Simulation summary

At the r2SCAN level, MnNiAl2 (P4/mmm, tetragonal) shows a manganese 3d density of states at the Fermi energy per eV per manganese atom of 0.81, a nickel 3d density of states at the Fermi energy per eV per nickel atom of 0.45 and an aluminum 3p density of states at the Fermi energy per eV per aluminum atom of 0.22. At the r2SCAN+U+rVV10 level, K2MnI2Cl2 (C2/m) shows a CBM effective mass of 2.70 mₑ. At the r2SCAN level, Sr2Pt3AuIn4 (P-4m2, tetragonal) shows a plasma frequency of 4.60 eV, a vF,rms of 6.71 ×10⁵ m/s, a resistivity–mean free path product (ρλ) of 16.3 ×10⁻¹⁶ Ω m², a minimum plasma frequency of 3.56 eV, a largest principal value of ωp of 5.04 eV and a product of resistivity and electron mean free path along the most favourable axis of 13.4 ×10⁻¹⁶ Ω m². At the r2SCAN level, Th4Si3S (I4/mmm, tetragonal) shows a plasma frequency of 3.34 eV, a vF,rms of 5.36 ×10⁵ m/s, a resistivity–mean free path product (ρλ) of 24.2 ×10⁻¹⁶ Ω m², a minimum plasma frequency of 2.93 eV, a largest principal value of ωp of 3.53 eV and a product of resistivity and electron mean free path along the most favourable axis of 21.7 ×10⁻¹⁶ Ω m².